{"compound": "unsupported (100) nanosheet comprising 8 cationic layers of orthorhombic Pca21-Hf0.5Zr0.5O2", "system": "polar axis: c, cation order: alternating Hf/Zr planes, in-plane lattice: relaxed, areas: as cut, adsorbates: none, face labels: by as-cut polarization", "method": "r2SCAN+rVV10", "remark": "not checked against measurements; the film left that phase as it relaxed, and what it became depends on the search", "mean Bader charge of the cations in cation layer 7 from the face the polarization points toward [e]": 2.65, "mean Bader charge of the cations in cation layer 8 from the face the polarization points toward [e]": 2.61}
{"compound": "substitutional W at the Mo site 4.6 Å below the Mo/Si-terminated (110) surface of tetragonal MoSi2", "method": "r2SCAN+rVV10 on rescaled rev-vdW-DF2 geometries", "remark": "the same calculation in rev-vdW-DF2 missed its lab check on pure metals", "formation energy of substitutional W on the Mo site (referenced to the elemental solids) [eV]": 0.46}
{"compound": "Re", "space_group": "P63/mmc", "system": "Ru migration by the vacancy mechanism, on Re's site, paired with a vacancy of Re", "method": "RPBE on r2SCAN geometries", "remark": "the same calculation in r2SCAN missed its lab check on differences between solutes", "intrinsic diffusion activation energy (equilibrium vacancies) [eV]": 4.89, "Q at fixed vacancy concentration [eV]": 1.76}
{"compound": "step in which adsorbed WHCl4 and adsorbed H react to give adsorbed WCl4 and adsorbed H2 on W(110)", "method": "harmonic transition-state theory on optB88-vdW//rev-vdW-DF2", "remark": "the same calculation in rev-vdW-DF2 missed its lab check on barriers; only an estimate, as no saddle converged", "common logarithm of the rate constant of the forward reaction in s⁻¹ per site, at 200 °C and unit coverages": 0.2, "common logarithm of the rate constant of the forward reaction in s⁻¹ per site, at 300 °C and unit coverages": 2.7, "common logarithm of the rate constant of the forward reaction in s⁻¹ per site, at 400 °C and unit coverages": 4.5, "log10 of the reverse rate constant in s⁻¹ at 300 °C, per site at unit coverages": 8.5}
{"compound": "InGaZnO4 (amorphous, low density, 5.24 g/cm³)", "system": "O atom (bonded to 2 In, 1 Ga and 1 Zn; 3.42 Å from the defect) at interstitial H (charge -1; as a hydroxyl; nearest metals Zn at 2.4 Å, In at 2.6 Å, In at 3.0 Å, Ga at 3.2 Å and Ga at 3.2 Å)", "method": "HSE06 on r2SCAN geometries", "remark": "such values missed their lab check; a learned potential made the glass; metals trap two of the electrons, and in HSE06 such forms are almost never as stable as charge +1; includes a lasting rearrangement of the glass", "electric quadrupole coupling constant C_Q of the O-17 nucleus [MHz]": -3.53}
{"compound": "4H-SiC", "system": "B substitutional on Si next to a native C interstitial, 4H polytype, charge 0, spin 1/2, on the hexagonal site of Si, about Cs symmetry, nucleus: B with 3 C at 1.46 to 1.58 Å, part of the defect, 1.46 Å from the atom with the most spin", "method": "hybrid DFT (HSE06)", "remark": "in a test radical the isotropic part was over 25% off the all-electron value", "isotropic ¹¹B hyperfine coupling constant [MHz]": -24.6, "dipolar hyperfine coupling T of ¹¹B (A∥ = a_iso + 2T) [MHz]": -1.63}
{"compound": "the aqueous oxidation of the Ge-H bond of GeF3-H by H2O2", "system": "3 further explicit waters, etchant at 1 mol/L, multistep oxidation", "method": "ωB97M-V/SMD//B3LYP-D4", "remark": "this method missed its lab check; probably too high, as this functional overestimates saddles with a long O-O bond", "Gibbs energy of the third transition state relative to the separated reactants (H-O forms, Ge-H breaks and O-O breaks, 25 °C) [kJ/mol]": 109.7}
{"compound": "180° DW on (110) in o-ZrO2 (Pca21)", "system": "with the tetragonal pattern kept and the polar layers in register", "method": "LDA on r2SCAN+rVV10 geometries", "remark": "not checked against measurements", "domain wall formation energy per unit area [mJ/m²]": 286.8, "energy barrier for rigid translation of the entire wall by one step, O crossing the cation plane [mJ/m²]": 670.2}